Simulation summary

1. the C11b WSi2(110) / 7 atomic planes of Ti-terminated rock-salt TiN(111) / C11b WSi2(110) junction, listed from the bottom up, matched at 3:7:3 surface cells, strained by up to 1%, each crystal's close-packed rows turned from the last one's by 19° then 19°: DFT (r2SCAN) (remark: an idealized interface) net Q_Bader/A of the bottom WSi2 -6.3 e/nm², areal Bader charge density of the TiN 12.6 e/nm², net Bader charge per unit area of the upper WSi2 -6.3 e/nm²